WMo3O6 (P1) by r2SCAN+U (remark: the magnetic order is undecided) => largest atomic moment 1.68 μB, magnetisation 0.00 T, lead of parallel spins over the best other order -159 meV per magnetic atom